Computed values

DFT-PBE run on Fe4RhCo3 in P4/mmm finished: calculated band gap = 0.00 eV
DFT-r2SCAN run on BiRbCs₂H₆ in Fm3̄m finished: calculated band gap = 2.28 eV
DFT-PBEsol run on Sn₂LaKO₆ in P4/mmm, +3% uniaxial strain along [001] finished: mean electron effective mass = 0.20 electron masses
DFT-r2SCAN run on W₃TaSi₈ in I4/mmm (remark: doubtful: it includes the strain energy of another functional's geometry) finished: formation energy = -0.31 eV per atom
PET-OMat-S (machine-learned potential) run on NiTi₇Si₈ in Pm finished: formation energy = -0.65 eV per atom
DFT-PBEsol run on BaSr2Zr3O9 in P-3m1 finished: formation energy = -3.38 eV per atom
DFT-PBEsol run on Mn2MgF6 in P-3m1 (remark: not the ground state) finished: net magnetic moment = 1.11 μB per atom
DFT-r2SCAN run on Ta₂HfV₂C₅ in Immm, +1.6% biaxial strain in the (010) plane finished: energy relative to the unstrained cell = 11.23 meV/atom, mean in-plane stress, positive in tension = 10.26 GPa